tetragonal Cu4CrSe4 in I-42m, no. 121
functional: r2SCAN
J_s: 0.13 T
spin polarization of the density of states at the Fermi level: 98 %

tetragonal NaCdZn2F8 in I-4, no. 82
functional: r2SCAN
J_s: 0.079 T
spin polarization of the density of states at the Fermi level: -100 %